DFT results

compound & space group & method & result \\
\hline
Th$_3$Ru$_2$Al$_4$ & P-6, No. 174 & r2SCAN & density 8.80 g/cm³; energy above competing phases 24 meV/atom; cohesive energy 5.57 eV/atom; states at Fermi level 0.74 per eV per atom \\
Nb$_5$Ge$_3$C & P6$_3$/mcm, No. 193 & r2SCAN & bulk modulus 195 GPa \\
PbIn$_2$O$_5$ & Cmcm, No. 63 & HSE06 & calculated band gap 1.56 eV \\
CrP2O7 & P21/c & r2SCAN+U & density 3.08 g/cm³; energy above competing phases 23 meV/atom \\